Simulation summary

Q: What does DFT (r2SCAN) give for BaCuSF (space group P4/nmm)?
A: The zz component of the Ba electric-field-gradient tensor in its principal axis system is -3.49 ×10²¹ V/m², the asymmetry parameter of the electric field gradient at Ba is 0.00, the magnitude of e²qQ/h at the Ba site is 19.9 MHz, the highest Ba NQR frequency is 9.94 MHz, the zz component of the Cu electric-field-gradient tensor in its principal axis system is 1.57 ×10²¹ V/m² and the asymmetry parameter of the electric field gradient at Cu is 0.00.

Task: estimate the hybrid DFT (HSE06) result for NaYGe<sub>2</sub>Br<sub>8</sub> (space group No. 2).
Answer: calculated lowest direct bandgap 3.55 eV and calculated band gap with SOC 3.53 eV